{"compound": "reaction NiCp(NO)* → Ni(NO)* + (Cp)* on Al-terminated NiAl(100)", "method": "harmonic transition-state theory on RPBE//rev-vdW-DF2", "remark": "an adsorbate's ring lies on the surface, and has nearly left its metal; it probably has a faster way to split; no saddle, and the path may rise further", "log10 of the forward rate constant in s⁻¹ (200 °C)": 10.6, "log10 of the forward rate constant in s⁻¹ (300 °C)": 11.0, "log10 of the forward rate constant in s⁻¹ (400 °C)": 11.3}
{"compound": "solid Cr(C13H14)(CO)3 (C13H14 has SMILES C=CCC1C(C)=Cc2ccccc21)", "system": "molecular crystal, space group P21/c, 4 formula units per primitive cell", "method": "rev-vdW-DF2", "remark": "this method missed its lab check on differences between like compounds; this functional's sublimation energies depend on the pseudopotentials", "static sublimation energy (no vibrations) [kJ/mol]": 129.2, "sublimation enthalpy at 298 K (estimated as the static energy minus 2RT) [kJ/mol]": 124.3, "energy to separate the crystal into unrelaxed molecules [kJ/mol]": 132.8, "energy change of a free molecule on relaxing from its shape in the crystal [kJ/mol]": -3.6}
{"compound": "otherwise passivated Si(110):H surface", "system": "reaction PH2* + H* → PH* + H2(g) (elimination from an adsorbed fragment; the group's H leaves with the other site's H) at two bonded surface atoms (Ge-PH2 and Ge-H), 1.25 nm² supercell", "method": "RPBE//r²SCAN+rVV10", "remark": "not checked against measurements", "reaction energy (to the separated products, at the best site found) [eV]": 1.28}
{"compound": "4H-SiC", "system": "phosphorus–scandium defect pair (P_C–Sc_Si), 4H phase, 0 charge state, C_3v configuration", "method": "PBEsol at r²SCAN's lattice", "mean distance from P to 3 Si neighbours (for the defect's P) [Å]": 2.148}